{"compound": "amorphous In-Ga-Zn-O (In:Ga:Zn = 1:1:2)", "system": "O atom (bonded to 1 In and 2 Zn; 3.38 Å from the defect) at an O vacancy holding one H (charge -1; as H on metal; the missing O was bonded to 1 In and 3 Zn; nearest metals Zn at 1.7 Å, In at 1.8 Å, Zn at 2.2 Å, Zn at 2.5 Å and Zn at 3.5 Å)", "method": "r2SCAN meta-GGA", "remark": "not checked against measurements; a learned potential made the glass; it may ionize in a larger cell; metals trap two of the electrons, and in HSE06 such forms are almost never as stable as charge +1; without the cell's charged background, about 0.2 eV higher per unit of positive charge; with the core hole its sign may differ", "initial-state O 1s binding-energy shift (relative to its element's mean in the defect-free film) [eV]": -0.73, "initial-state O 1s binding-energy shift (relative to the same atom without the defect) [eV]": -0.08}